[vdW-DF3-opt1] KTlS (potassium thallium sulfide) (#11) (remark: doubtful: it includes the strain energy of another functional's geometry): formation energy = -0.83 eV per atom
[r2SCAN meta-GGA] Mn-Pt-Ga compound Mn3Pt12Ga (#123) (remark: doubtful: it includes the strain energy of another functional's geometry): formation energy = -0.50 eV per atom
[r2SCAN meta-GGA] Sc8AlInBi2N4 (Imm2): formation energy = -1.30 eV per atom
[r2SCAN meta-GGA] Co2B (cobalt boride) (#140): formation energy = -0.21 eV per atom
[vdW-DF3-opt2] Rh-Pt-Zn compound RhPt2Zn3 (#123) (remark: doubtful: it includes the strain energy of another functional's geometry): formation energy = -0.49 eV per atom
[MACE-MPA-0 (machine-learned potential)] PBr5 (#57): formation energy = -0.55 eV per atom [measured: formation enthalpy = -269.9 kJ/mol, or -0.4662 eV/atom (298.15 K)]
[r2SCAN+SOC] Rb5K3Th2Se8 (P1) (remark: doubtful: it includes the strain energy of another functional's geometry): formation energy = -1.60 eV per atom
[TM] LaAuZn2Ge (lanthanum gold zinc germanide) (#107) (remark: doubtful: it includes the strain energy of another functional's geometry): formation energy = -0.58 eV per atom
[GGA-PBEsol] CsVCl6 (cesium vanadium chloride) (#12): formation energy = -1.33 eV per atom
[MACE-MPA-0 (machine-learned potential)] Mg2RhSi (magnesium rhodium silicide) (#194): formation energy = -0.54 eV per atom
[GGA-PBEsol] SmRh2Ge2 (samarium rhodium germanide) (#139): formation energy = -0.89 eV per atom
[rVV10] TiSnSe4 (titanium tin selenide) (#12): formation energy = -0.64 eV per atom
[r2SCAN+D3(BJ)] SnPtS2Se2 (#8): formation energy = -0.50 eV per atom
[r2SCAN+SOC] Ti-Ag-Al compound TiAgAl2 (#99) (remark: doubtful: it includes the strain energy of another functional's geometry): formation energy = -0.11 eV per atom
[DFT-LDA] CdNb2O6 (cadmium niobium oxide) (#12) (remark: doubtful: it includes the strain energy of another functional's geometry): formation energy = -2.69 eV per atom
[OFR2] IrCo2Ga (F-43m) (remark: doubtful: it includes the strain energy of another functional's geometry): formation energy = -0.12 eV per atom
[r2SCAN meta-GGA] Ga6SbAs5 (#157): formation energy = -0.40 eV per atom
[GGA-PBEsol] Sr3Au2Sn2 (C2/m): formation energy = -0.70 eV per atom
[r2SCAN+SOC] ZrNb2N (zirconium niobium nitride) (#129): formation energy = -0.93 eV per atom
[r2SCAN+D3(BJ)] V2CdBr6 (vanadium cadmium bromide) (#12), sheet, 1-layer (remark: not the ground state): formation energy = -1.31 eV per atom
[PET-OMat-S (machine-learned potential)] Fe-Co-Zn compound FeCoZn (#107): formation energy = -0.03 eV per atom
[GGA-PBEsol] Pt-Ni compound Pt3Ni5 (#160): formation energy = 0.04 eV per atom
[HSE06 hybrid DFT] In3Ga2P2As3 (#8): formation energy = -0.38 eV per atom
[GGA-PBEsol] Hf-Zr-Zn compound HfZrZn4 (#71): formation energy = -0.29 eV per atom
[HSE06 hybrid DFT] FeCo2Pt (I-4m2) (remark: doubtful: it includes the strain energy of another functional's geometry): formation energy = -0.31 eV per atom
[r2SCAN meta-GGA] La4CoSb2 (Cmmm): formation energy = -0.82 eV per atom
[r2SCAN+D4] Ba4SbBiO (#107): formation energy = -1.76 eV per atom
[optB86b-vdW] TiWNi2Si2 (P21/m) (remark: doubtful: it includes the strain energy of another functional's geometry): formation energy = -0.61 eV per atom
[GGA-PBEsol] Ti3MoAl2 (P-3m1): formation energy = -0.38 eV per atom
[HSE06 hybrid DFT] LaY5P2As4 (C2/m) (remark: doubtful: it includes the strain energy of another functional's geometry): formation energy = -1.82 eV per atom
[GGA-PBEsol] LaIrGe2Si (#107): formation energy = -0.80 eV per atom
[PET-OMat-S+D3(BJ) (machine-learned potential)] RhPCl2 (#156): formation energy = -0.93 eV per atom